First-principles data

1. interstitial H near the interface of SiO$_{2}$ on Si$_{0.75}$Ge$_{0.25}$(001) strained to Si, 0.4 Å inside a-SiO$_{2}$ from interface 1, Si coordination number 1 (q = +1) and 1 (q = -1): r²SCAN (remark: one site in one model; includes a wider rearrangement of the stack; the same calculation in HSE06 missed its lab check) trap energy E$_{T}$ − E$_{V}$ for the +1/-1 transition, with respect to the Si$_{0.75}$Ge$_{0.25}$ valence band 0.55 eV
2. interstitial H defect in the near-interface region of a HfO$_{2}$/SiO$_{2}$/Si$_{0.75}$Ge$_{0.25}$(001) stack with the Si$_{0.75}$Ge$_{0.25}$ strained to match Si, 6.6 Å from interface 4 on the Si$_{0.75}$Ge$_{0.25}$ side, bottom Si$_{0.75}$Ge$_{0.25}$(001) surface in contact with SiO$_{2}$, bound to 2 Si in the +1 charge state and 1 Si in the -1 state: TASK (remark: one site in one model; a metastable level in HSE06; the same calculation in HSE06 missed its lab check) trap energy E$_{T}$ − E$_{V}$ for the +1/0 transition, with respect to the Si$_{0.75}$Ge$_{0.25}$ valence band 0.48 eV, trap energy E$_{T}$ − E$_{V}$ for the 0/-1 transition, with respect to the Si$_{0.75}$Ge$_{0.25}$ valence band 0.32 eV
3. interstitial H near the interface of Si$_{0.75}$Ge$_{0.25}$ strained to Si(001), interface 1, 4.1 Å deep in Si, 2 bonded Si neighbours when charged +1, 1 when charged -1: HISS (remark: one site in one model; its depth differs with its charge; the same calculation in HSE06 missed its lab check) trap energy E$_{T}$ − E$_{V}$ for the +1/-1 transition, with respect to the Si$_{0.75}$Ge$_{0.25}$ valence band 0.77 eV